DFT results

crystal & symmetry & method & remark & result \\
\hline
HfCu$_2$SSe$_2$ & C2/m & PET-MAD-S 1.6+D3(BJ) (machine-learned potential) & - & shear modulus (VRH average) 27.68 GPa; Young's modulus (Voigt–Reuss–Hill average) 71.98 GPa; ν$_{VRH}$ 0.300; polycrystalline longitudinal elastic wave velocity v$_l$ 3.730 km/s; transverse elastic wave velocity in the polycrystal 1.993 km/s; elastic Debye temperature θ$_D$ 245.5 K \\
Sn$_3$Te$_2$S$_2$ & C2/m & PET-OMAD-S (machine-learned potential) & - & shear modulus (VRH average) 16.16 GPa; Young's modulus (Voigt–Reuss–Hill average) 41.20 GPa; ν$_{VRH}$ 0.275; polycrystalline longitudinal elastic wave velocity v$_l$ 3.018 km/s; transverse elastic wave velocity in the polycrystal 1.682 km/s; elastic Debye temperature θ$_D$ 183.5 K \\
Co2Cu2Ag3Al & P4mm & EAM (force field) & doubtful: it relaxed to a cell whose proportions differ from the given one's by over 8% & shear modulus (VRH average) 41.40 GPa; Young's modulus (Voigt–Reuss–Hill average) 112.1 GPa; highest phonon frequency at q = 0 for the cell used in the calculation 275.8 cm-1; ΔH$_{mix}$ relative to Co$_2$Cu$_5$Al (Pmm2) and Co$_2$Ag$_5$Al (Pmm2) 33.44 meV atom⁻¹; ν$_{VRH}$ 0.354; polycrystalline longitudinal elastic wave velocity v$_l$ 4.632 km/s \\
Cu$_2$AgSr & R3m & PET-MAD-S 1.6 (machine-learned potential) & - & shear modulus (VRH average) 24.15 GPa; Young's modulus (Voigt–Reuss–Hill average) 62.80 GPa; elastic modulus C$_{11}$ 106.2 GPa; elastic modulus C$_{12}$ 41.29 GPa; elastic modulus C$_{13}$ 25.06 GPa; elastic modulus C$_{33}$ 83.37 GPa \\
Al$_2$Ga$_2$InAs$_5$ & Cm & PET-MAD-S 1.6 (machine-learned potential) & - & shear modulus (VRH average) 37.40 GPa; Young's modulus (Voigt–Reuss–Hill average) 96.29 GPa; highest phonon frequency at q = 0 for the cell used in the calculation 234.3 cm-1; ν$_{VRH}$ 0.287; polycrystalline longitudinal elastic wave velocity v$_l$ 4.640 km/s; transverse elastic wave velocity in the polycrystal 2.534 km/s \\
Al$_5$Ni$_2$Ti & I4/mmm & MEAM (force field) & doubtful: it relaxed to a cell whose proportions differ from the given one's by over 8% & shear modulus (VRH average) 65.17 GPa; Young's modulus (Voigt–Reuss–Hill average) 168.8 GPa; elastic modulus C$_{11}$ 237.4 GPa; elastic modulus C$_{12}$ 59.44 GPa; elastic modulus C$_{13}$ 114.8 GPa; elastic modulus C$_{33}$ 182.2 GPa \\
AlSc$_2$Ag$_3$O$_6$ & C2/m & DFT (PBEsol) & - & shear modulus (VRH average) 46.32 GPa; Young's modulus (Voigt–Reuss–Hill average) 125.7 GPa; highest phonon frequency at q = 0 for the cell used in the calculation 653.3 cm-1; median optical transition energy 5.045 eV; ΔH$_{mix}$ relative to AgAlO$_2$ (R-3m) and AgScO$_2$ (R-3m) 24.90 meV atom⁻¹; ν$_{VRH}$ 0.356 \\
Ca$_2$MgSbBi & Cmc2$_1$ & PET-OMat-S+D3(BJ) (machine-learned potential) & - & shear modulus (VRH average) 23.00 GPa; Young's modulus (Voigt–Reuss–Hill average) 57.01 GPa; ν$_{VRH}$ 0.239; polycrystalline longitudinal elastic wave velocity v$_l$ 3.673 km/s; transverse elastic wave velocity in the polycrystal 2.150 km/s; elastic Debye temperature θ$_D$ 230.9 K \\
BaSrTi2O6 & R3m & rigid-ion Morse (force field) & doubtful & shear modulus (VRH average) 91.71 GPa; Young's modulus (Voigt–Reuss–Hill average) 232.2 GPa; ΔH$_{mix}$ relative to BaTiO$_3$ (R3m) and SrTiO$_3$ (R3m) 5.880 meV atom⁻¹; ν$_{VRH}$ 0.266; polycrystalline longitudinal elastic wave velocity v$_l$ 7.197 km/s; transverse elastic wave velocity in the polycrystal 4.064 km/s \\
Al$_6$CuPt & Pmmm & PET-OMAD-S (machine-learned potential) & - & shear modulus (VRH average) 36.80 GPa; Young's modulus (Voigt–Reuss–Hill average) 98.74 GPa; ν$_{VRH}$ 0.342 \\
Cu$_5$NiCo & C2/c & EAM (force field) & - & shear modulus (VRH average) 59.52 GPa; Young's modulus (Voigt–Reuss–Hill average) 154.8 GPa; highest phonon frequency at q = 0 for the cell used in the calculation 293.2 cm-1; ΔH$_{mix}$ relative to Co$_2$Cu$_5$ (Immm) and Ni$_2$Cu$_5$ (Immm) 0.104 meV atom⁻¹; ν$_{VRH}$ 0.300; polycrystalline longitudinal elastic wave velocity v$_l$ 4.840 km/s \\
CsRb2Mg12As9 & Cmmm & SevenNet-0 (machine-learned potential) & - & shear modulus (VRH average) 11.04 GPa; Young's modulus (Voigt–Reuss–Hill average) 28.61 GPa; highest phonon frequency at q = 0 for the cell used in the calculation 311.3 cm-1; ΔH$_{mix}$ relative to CsMg$_4$As$_3$ (P4/mmm) and RbMg$_4$As$_3$ (P4/mmm) 0.335 meV atom⁻¹; ν$_{VRH}$ 0.295; polycrystalline longitudinal elastic wave velocity v$_l$ 3.414 km/s \\